DFT results

r2SCAN+rVV10 run on P63/mmc Hf3Al3C5(0001) on R-3m B13C2(0001) finished: ideal work of separation (W_sep) = 3.70 J/m^2, shortest film–substrate distance = 1.46 angstrom, work function of the film minus that of the substrate = -1.58 eV
r2SCAN+rVV10 run on ZnSe(110)/InP(110) finished: hole barrier from the film into the substrate = -0.37 eV
r2SCAN+rVV10 run on interface between Au(111) and orthorhombic perovskite-structured YAlO₃(001) (remark: this method failed a lab check: a work of adhesion's change between two substrates) finished: separation work = 0.87 J/m^2, work of adhesion Wad (at most 2γ_metal) = 0.87 J/m^2, equilibrium contact angle = 107 degrees
r2SCAN with HSE06 band edges run on CoAl on ZnS(110) (remark: this method failed a lab check: a barrier's change between two contacts on one III–V crystal; this method failed a lab check: a barrier's change between two nitrides or other such compounds on Si or Ge) finished: ΦBn = 1.51 eV, ΦBp = 1.85 eV
r2SCAN+rVV10 run on cubic CdS(100)/MgSiAs₂(001), fit 2 (remark: not checked against measurements) finished: hole barrier from the film into the substrate = -0.75 eV, electron barrier from the substrate into the film = -0.68 eV
r2SCAN with HSE06 band edges run on PtIn₂/GaAs(110) stack (remark: this method failed its lab check) finished: ΦBn = 0.82 eV, ΦBp = 0.41 eV
r2SCAN+rVV10 run on interface between Os(0001) and wurtzite-structured GaN(112̄0) finished: equilibrium interfacial distance d0 = 1.52 angstrom
r2SCAN+rVV10 run on monoclinic Al₂O₃(100) deposited on tetragonal PbTiO₃(100) finished: ideal work of separation (W_sep) = 1.92 J/m^2, shortest film–substrate distance = 1.95 angstrom, dipole-induced potential shift at the interface = 0.62 eV
r2SCAN+rVV10 run on interface between Zn(0001) and rock salt-structured TiN(001) finished: separation work = 1.19 J/m^2, work of adhesion Wad (at most 2γ_metal) = 1.15 J/m^2, equilibrium contact angle = 0 degrees, equilibrium interfacial distance d0 = 2.66 angstrom
r2SCAN+rVV10 with HSE06 band edges run on interface between Co(0001) and In₂O₃(112̄0) (corundum type) finished: ΦBn = -0.54 eV
a dielectric-dependent hybrid + SOC run on junction between Sr₀.₅Ca₀.₅TiO₃ and NaSbO₃, coherently strained to (001)-oriented NaSbO₃ (remark: this method failed a lab check: barrier for electrons) finished: electron barrier from the first layer into the second layer = -1.053 eV
r2SCAN+rVV10 with HSE06 band edges run on monolayer MoTeS stacked on monolayer SbI₃ (remark: this method failed a lab check: barrier for holes) finished: hole barrier from the bottom layer into the top layer = -0.237 eV
r²SCAN run on Hf₅Si₃/Si(100) stack, with interfacial Ca finished: interface energy per unit area = 0.69 J/m^2
r2SCAN+rVV10 run on NdOBr(001) deposited on Se(101̄0) finished: ideal work of separation (W_sep) = 0.19 J/m^2, shortest film–substrate distance = 3.48 angstrom, dipole-induced potential shift at the interface = -0.03 eV
r2SCAN+rVV10 run on HgI₂(001) deposited on Ag₂SeO₄(001) finished: ideal work of separation (W_sep) = 0.31 J/m^2, shortest film–substrate distance = 3.09 angstrom, dipole-induced potential shift at the interface = -0.98 eV
r²SCAN run on crystalline Ti3ZrC4 on amorphous ZrO2 with 4.5 O/nm² between them (remark: a learned potential made the glass; this method failed its lab check) finished: effective work function (EWF) = 3.546 eV